First-principles data

crystal & case & theory & remark & tensile surface stress along the 5.11 Å in-plane lattice vector (compression negative) [N/m] & surface stress f_⊥ (perpendicular to the 5.11 Å cell edge, positive for tension) [N/m] & magnitude of the shear component of the surface stress along the 5.11 Å axis [N/m] \\
\hline
isolated slab with 6 metal-atom layers built from bulk P21/c Hf₀.₅Zr₀.₅O₂ in the (010) orientation & Hf and Zr in alternate planes, with 4 H2O taken up on each face per 27 Å² cell & r2SCAN+rVV10 & not checked against measurements & -0.54 & -1.29 & 0.33 \\